Calculated properties

At the HSE06 hybrid DFT level, Na2CdSiS4 (space group No. 121) shows a theoretical E_g^dir of 3.519 eV. At the r2SCAN meta-GGA level, AgCu2Al (space group Pm) (+1.2% uniaxial strain along [010]) shows a cell parameter a of 4.505 Å, a length of lattice vector b of 2.813 Å, a c-axis lattice parameter of 8.957 Å, a ρ of 7.856 g/cc, an average nearest-neighbour interatomic distance of 2.576 Å and a shortest bond length from Cu to its first coordination sphere of 2.519 Å. At the DFT (PBEsol) level, NbV3CN3 (space group No. 156) shows a net magnetic moment μ of 0.07 μB/atom. At the PET-OMAD-S (machine-learned potential) level, lacunar spinel V4GaS8 (space group No. 216) (-0.75% biaxial strain in the (001) plane) shows a strain energy of 0.751 meV/atom and a mean in-plane stress σ_∥ (positive = tensile) of -1.020 GPa. At the HSE06 hybrid DFT level, Sc2Pd2Sn (space group P4/mbm) shows a theoretical band gap of 0.00 eV. At the r²SCAN+rVV10 level, Sn2ZnCdTe4 (space group P3m1) (+1% biaxial strain in the (0001) plane) shows a strain energy of 1.251 meV/atom and a mean in-plane stress σ_∥ (positive = tensile) of 0.629 GPa. At the HSE06 hybrid DFT level, HfMn2P2 (space group No. 139) shows a volume of 12.7 Å³ per atom. According to r2SCAN meta-GGA, Sc2MnAgC (space group No. 123) has a formation energy of -0.46 eV atom⁻¹.